Calculated properties

- Cr (No. 229): HSE12s calculated bandgap 0.00 eV [experimental value: band gap 0 eV (bcc, a metal, no gap)]
- Cu$_{4}$Cd$_{2}$SnSiS$_{2}$Se$_{6}$ (No. 8): PET-OMAD-S+D3(BJ) (machine-learned potential) incompressibility 73 GPa
- Ta$_{4}$MoSe$_{10}$ (No. 8), neutral point defect V$_{\mathrm{Se}}$ (site 1 of 10), 45-atom cell, chemical potentials of the pure elements: rev-vdW-DF2 (remark: doubtful: it includes the strain energy of another functional's geometry) E$_{f}$ 2.71 eV
- RuRh$_{4}$Al$_{5}$ (No. 123): PET-OMAD-S (machine-learned potential) atomic volume 13.1 Å³ per atom